{"compound": "the gas-phase dissociative electron attachment e⁻ + BCl2(NH3) → BCl2⁻ + NH3", "method": "r2SCAN-D4//ωB97X-D3(BJ)", "remark": "not checked against measurements", "thermodynamic threshold energy at 0 K [eV]": 0.01}
{"compound": "free-standing (001) slab of polar orthorhombic (Pca21) ZrO2 with 6 cation layers", "system": "polar axis c, in-plane lattice relaxed, with areas as cut, with 1 × (OH⁻ added on the positive face and H⁺ added on the negative face) per 27 Å² cell", "method": "r2SCAN+rVV10", "remark": "not checked against measurements", "mean Bader charge of the cations in cation layer 1 from the face the polarization points toward [e]": 2.64, "mean Bader charge of the cations in cation layer 2 from the face the polarization points toward [e]": 2.68, "mean Bader charge of the cations in cation layer 3 from the face the polarization points toward [e]": 2.68, "mean Bader charge of the cations in cation layer 4 from the face the polarization points toward [e]": 2.68, "mean Bader charge of the cations in cation layer 5 from the face the polarization points toward [e]": 2.68, "mean Bader charge of the cations in cation layer 6 from the face the polarization points toward [e]": 2.63}
{"compound": "amorphous InGaZnO_x (In/Ga/Zn molar ratio 3/2/1)", "system": "O atom (bonded to 3 In and 1 Ga; 3.31 Å from the defect) at interstitial H (charge +1; as a hydroxyl; nearest metals Zn at 2.4 Å, Ga at 2.5 Å, In at 2.6 Å, In at 2.9 Å and Ga at 3.0 Å)", "method": "r2SCAN", "remark": "not checked against measurements; a learned potential made the glass; without the cell's charged background, about 0.2 eV higher per unit of positive charge; with the core hole its sign may differ", "initial-state ΔBE(O 1s) vs. the O mean in the defect-free film [eV]": 0.20, "initial-state O 1s core-level binding energy shift relative to the same atom in the defect-free structure [eV]": 0.04}
{"compound": "polar orthorhombic (Pca21) ZrO2 with La on 12.5% of the cation sites and compensating vacancies on 3.12% of the O sites", "system": "0 GPa, Zr28La4O62 quasirandom supercell, single configuration", "method": "HSE06", "remark": "not checked against measurements; the polar phase is strongly distorted", "average ion-clamped dielectric constant ε_∞": 4.57}
{"compound": "P21/c-phase Hf0.5Zr0.5O2 with an uncompensated oxygen-vacancy concentration of 3.12% of oxygen sites", "system": "film constrained in plane to the (001) net of the polar phase, biaxially strained by 0%, own lowest-energy orientation, alloy modeled by one Hf16Zr16O62 SQS", "method": "r2SCAN", "remark": "not checked against measurements", "minimum pseudocubic lattice parameter [Å]": 5.052, "intermediate axis length of the pseudocubic unit cell [Å]": 5.261, "length of the longest pseudocubic cell edge [Å]": 5.273}
{"compound": "amorphous Al2O3 surface at a coverage of 7.2 OH per nm²", "system": "surface O atom (bonded to 2 Al; 2.2 Å below the adsorbate-free surface's top heavy atom) beside reacted MoF6 (split into F5MoO (with O from the slab, with no bond to the surface) and F (on Al)), adsorbate coverage of 0.90 per nm²", "method": "HSE06 ΔSCF on r2SCAN+rVV10 geometries", "remark": "its lab check passed, but had no case like this; one small patch, and a learned potential made the glass; the surface is metastable, as it has a lower form; includes a rearrangement of the slab; other products may be lower", "O 1s BE (vs. E_vac of the adsorbate-free surface, one-point calibration to experiment) [eV]": 535.42, "binding energy offset of the oxygen 1s photoemission peak from the substrate's own peak [eV]": -0.57}
{"compound": "aqueous [In(NCS)(H2O)5]²⁺ ion", "system": "octahedral, singlet, ligand bound by 1 N; ligand, in any protonation state: thiocyanate", "method": "ωB97M-V/SMD//B3LYP-D4 with 12 explicit outer waters", "total IAO charge of the explicit outer hydration shell [e]": 0.76}
{"compound": "transition state for formation of CH3SiH(CH3)SiH3 and SiH3CH3 from SiH(CH3)3 and Si2H6 by homogeneous vapor-phase silylation", "system": "on the singlet potential energy surface", "method": "ωB97X-D3(BJ)", "length of the forming Si–C bond [Å]": 2.15, "MBO of the forming Si–C bond": 0.59}
{"compound": "HexSH adsorbed on bare W(110)", "system": "molecular adsorbate, areal density 0.88 nm⁻²", "method": "r2SCAN+rVV10", "remark": "at best metastable, as a reacted form is lower in r2SCAN+rVV10", "d_min(S_ads-W_surf) [Å]": 2.42, "largest change in S-H bond length on adsorption [Å]": 0.022, "largest change in S-C bond length on adsorption [Å]": 0.019, "largest change in C-H bond length on adsorption [Å]": 0.010}
{"compound": "InGaZnO4", "space_group": "P2/m, monoclinic", "system": "N interstitial, cation-ordered cell, M = 1 μB at charge +2, M = 2 μB at charge +1, metastable structure in charge state +2", "method": "HISS", "remark": "one charge is never the lowest (negative U); such values missed their lab check", "relaxation energy in charge state +2, from the equilibrium geometry of charge state +1 [eV]": 1.68, "mean number of phonons emitted (Huang–Rhys factor) on relaxing in charge state +2 from the charge +1 geometry": 55, "effective phonon energy ħΩ in charge state +2, along the +2/+1 configuration coordinate [meV]": 28, "relaxation energy in charge state +1, from the equilibrium geometry of charge state +2 [eV]": 2.03, "mean number of phonons emitted (Huang–Rhys factor) on relaxing in charge state +1 from the charge +2 geometry": 53, "effective phonon energy ħΩ in charge state +1, along the +2/+1 configuration coordinate [meV]": 36}
{"compound": "O-atom loss on electron ionization of gaseous NbOBr3 (products: NbBr3⁺ + O + 2 e⁻)", "method": "PBE0-D3(BJ)//ωB97X-D3(BJ)", "remark": "not checked against measurements", "thermodynamic threshold energy at 0 K [eV]": 15.02}
{"compound": "Pd", "space_group": "Fm-3m, cubic", "system": "(111) extrinsic stacking fault", "method": "r2SCAN", "remark": "rough", "excess volume per unit fault area, ΔV/A [Å]": 0.04}
{"compound": "aqueous [Ga(C4H5NO4)(H2O)3]⁺", "system": "octahedral, singlet, ligand bound by 1 amine N and 2 carboxyl O; ligand, in any protonation state: iminodiacetate", "method": "B3LYP-D4/C-PCM with no outer waters", "shortest Ga–O bond distance to the ligand's carboxyl O [Å]": 1.945, "maximum bond length d(Ga–O) to the ligand's carboxyl oxygen [Å]": 1.951, "Ga–N(amine) bond length [Å]": 2.073, "shortest Ga–OH2 bond length [Å]": 2.011, "longest Ga–OH2 bond length [Å]": 2.057}
{"compound": "hydroxylated (101) surface of α-cristobalite SiO2, 4.9 OH nm⁻², all single silanols", "system": "reaction O-Sn(NMe2)3* + OH → O-Sn(NMe2)2(NMeCH2)* + H2O (hydrogen abstraction by a radical; following O-H* + Sn(NMe2)4 → O-Sn(NMe2)3* + HNMe2; the grafted Sn is bonded to one O of the surface), 1.63 nm² surface cell", "method": "r2SCAN+rVV10", "remark": "not checked against measurements; the surface has already gained unpaired spins", "pre-reaction adsorption energy, negative when bound [eV]": -2.25}
{"compound": "loss of H from cyclo[C(C(CH)(CH3))CHCHC(CH3)CHCH]* to the surface, giving cyclo[C(C(CH)(CH3))CHCHC(CH2)CHCH]* + H*, on Ru(10-11)", "method": "RPBE//rev-vdW-DF2", "E_a from the adsorbed reactant [eV]": 0.39}
{"compound": "gaseous TiCl(NMe2)", "system": "name: chloro(dimethylamido)titanium", "method": "r2SCAN-D4//ωB97X-D3(BJ)", "remark": "the singlet is spin-contaminated, so the true gap is probably about twice this", "E_el(S = 0) − E_el(S = 1) [eV]": 0.39}